First-principles data

We ran r²SCAN+rVV10 with HSE06 band edges on a film of Ru(0001) on AlPO<sub>4</sub>(10−12) and found that its Schottky barrier Φ<sub>n</sub> is 2.99 eV.

When SrAuSb (space group P6<sub>3</sub>/mmc) is calculated with r²SCAN+rVV10, the magnitude of the Au quadrupole coupling constant is 526 MHz and the highest pure quadrupole resonance frequency of gold is 263 MHz.

When Ba<sub>2</sub>Bi (space group P4/nmm) is calculated with r²SCAN+rVV10, the cohesive energy E<sub>c</sub> is 3.34 eV per atom.

We ran r²SCAN + spin-orbit coupling on FeNi3Pt12 (space group P4/mmm) and found that its Fe orbital moment for magnetization along the c axis is 0.095 μ_B and its orbital moment of Fe for a-axis magnetisation is 0.076 μ_B.

We ran r²SCAN + spin-orbit coupling on Ti<sub>2</sub>MnIr<sub>2</sub>CuGa<sub>2</sub> (space group P-4m2) and found that its Ti orbital moment for magnetization along the c axis is -0.006 μ_B, its Mn orbital moment for magnetization along the c axis is 0.056 μ_B, its Ga orbital moment for magnetization along the c axis is 0.003 μ_B, its orbital magnetic moment of titanium with spins along the b axis is -0.024 μ_B, its orbital magnetic moment of manganese with spins along the b axis is 0.035 μ_B and its orbital magnetic moment of gallium with spins along the b axis is 0.000 μ_B.

We ran r²SCAN+rVV10 on Cmcm CaPtO<sub>3</sub>(010)/Pnma LaScO<sub>3</sub>(111) and found that its work per unit area to separate the interface into two free surfaces is 1.81 J m-2.

We ran r²SCAN + spin-orbit coupling on ScCr<sub>2</sub>C<sub>2</sub> (space group Fddd) and found that its magnetocrystalline anisotropy energy per unit volume is 0.0041 MJ/m³ and its magnetocrystalline energy is 0.0007 meV per magnetic atom.

When the Mössbauer hyperfine parameters of 197Au in MnAuInTe<sub>3</sub> (space group Cmcm) is calculated with r²SCAN+rVV10, the Au Mössbauer ΔE<sub>Q</sub> is -2.76 mm/s, the Au-site V<sub>zz</sub> is -25.9 ×10²¹ V/m² and the asymmetry parameter of the electric field gradient at Au is 0.16.

We ran r²SCAN+rVV10 with dielectric-dependent hybrid r²SCAN band edges on F-43m GaSb(100) on P-4m2 InGaSb2(001) [zincblende (100)], fit 4 (remark: not checked against measurements) and found that its valence band lineup (film measured from the substrate) is -0.08 eV.

When V<sub>4</sub>AuC<sub>2</sub>Sb (space group P-6m2) is calculated with r²SCAN + spin-orbit coupling, the magnetocrystalline anisotropy energy per unit volume is 0.15 MJ/m³ and the magnetocrystalline energy is 0.048 meV per magnetic atom.

When a vanadium-for-Cu substitution in Cu<sub>2</sub>CdSiSe<sub>3</sub>S (space group Cm) is calculated with HSE06, the ε(1+/0) − E<sub>v</sub> is 1.65 eV and the E<sub>c</sub> − ε(1+/0) is 0.02 eV.

When Sr<sub>4</sub>ZrN<sub>4</sub> (space group P-1) is calculated with r²SCAN + spin-orbit coupling (remark: The undoped crystal's own electrons and holes change the coefficient by 10 μV/K or more up to 10¹⁸ per cm³ at 900 K, and the second set's often at heavier doping and lower temperature too. Those values hang on the gap, and on giving electrons and holes the same relaxation time. r2SCAN usually makes a gap too narrow. HSE06 gives these bands a gap of 1.76 eV), the intrinsic S(600 K) along the σ<sub>max</sub> axis is -863 uV/K, the Seebeck coefficient α without doping (second most conductive axis, T = 600 K) is -856 uV/K and the S (undoped, third-best conducting axis, 600 K) is -837 uV/K.

We ran HSE06 + spin-orbit coupling on p-type conduction in trirutile Al<sub>2</sub>TeO<sub>6</sub> and found that its thermopower at 300 K for a doping level of 1e+21 cm⁻³ is 44 uV/K.

When P4<sub>2</sub>/mnm MgF<sub>2</sub>(100)/P-43m Cu<sub>3</sub>NbS<sub>4</sub>(110) is calculated with r²SCAN+rVV10, the work per unit area to separate the interface into two free surfaces is 0.34 J m-2 and the interfacial dipole is -1.59 eV.

When RuPt<sub>4</sub> (space group R-3m) is calculated with r²SCAN, the Ru-site V<sub>zz</sub> is 1.61 ×10²¹ V/m², the magnitude of the Ru quadrupole coupling constant is 17.9 MHz and the highest pure quadrupole resonance frequency of ruthenium is 5.38 MHz.

When Mn<sub>5</sub>Ga<sub>2</sub>Al (space group I4/mmm) is calculated with r²SCAN + spin-orbit coupling, the magnetocrystalline anisotropy energy per unit volume is 0.19 MJ/m³ and the magnetocrystalline energy is 0.026 meV per magnetic atom.

When interstitial O in tetragonal BaTiO3 (space group P4mm) (in the growth that favours it most) is calculated with r²SCAN with HSE06 band edges (remark: By its imaginary polar vibration the perfect crystal would distort at 0 K, and these numbers are for the undistorted form), the formation energy with the Fermi level at midgap is 2.87 eV.

We ran r²SCAN on Sm<sub>3</sub>AuO<sub>6</sub> (space group P-1) and found that its Au-site V<sub>zz</sub> is 14.1 ×10²¹ V/m², its asymmetry parameter of the electric field gradient at Au is 0.47, its magnitude of the Au quadrupole coupling constant is 187 MHz and its highest pure quadrupole resonance frequency of gold is 96.8 MHz.

We ran r²SCAN on Ba<sub>3</sub>BiRuIrO<sub>9</sub> (space group Cc) and found that its Ir-site V<sub>zz</sub> is 39.5 ×10²¹ V/m², its asymmetry parameter of the electric field gradient at Ir is 0.22, its magnitude of the Ir quadrupole coupling constant is 779 MHz and its highest pure quadrupole resonance frequency of iridium is 393 MHz.

We ran r²SCAN + spin-orbit coupling on 6-MnP<sub>4</sub> (space group P-1) (remark: The undoped crystal's own electrons and holes change the coefficient by 10 μV/K or more up to 10¹⁸ per cm³ at 600 K and up to 10¹⁹ at 900 K, and the second set's often at heavier doping and lower temperature too. Those values hang on the gap, and on giving electrons and holes the same relaxation time. r2SCAN usually makes a gap too narrow) and found that its intrinsic Seebeck coefficient at 300 K with DOS scattering is 868 uV/K.

We ran r²SCAN on IrPd8Pt2 (space group C2/m) and found that its Ir-site V<sub>zz</sub> is -2.07 ×10²¹ V/m², its asymmetry parameter of the electric field gradient at Ir is 0.56, its magnitude of the Ir quadrupole coupling constant is 40.8 MHz, its highest pure quadrupole resonance frequency of iridium is 21.4 MHz, its Pt-site V<sub>zz</sub> is -1.26 ×10²¹ V/m² and its asymmetry parameter of the electric field gradient at Pt is 0.36.

When MgAuZn (space group Cmcm) is calculated with r²SCAN, the position of the lowest plasmon resonance is 10.11 eV.

We ran r²SCAN on RuIr (space group Pmma) and found that its Ru-site V<sub>zz</sub> is 0.22 ×10²¹ V/m², its asymmetry parameter of the electric field gradient at Ru is 0.97, its magnitude of the Ru quadrupole coupling constant is 2.41 MHz, its highest pure quadrupole resonance frequency of ruthenium is 0.640 MHz, its Ir-site V<sub>zz</sub> is 0.54 ×10²¹ V/m² and its asymmetry parameter of the electric field gradient at Ir is 0.38.

When the P-4m2 Si<sub>3</sub>Ge(112) [diamond structure (110)]/I-42d CuAlS<sub>2</sub>(110) heterojunction is calculated with r²SCAN+rVV10 with dielectric-dependent hybrid r²SCAN band edges (remark: not checked against measurements), the conduction band lineup (film measured from the substrate) is -0.96 eV.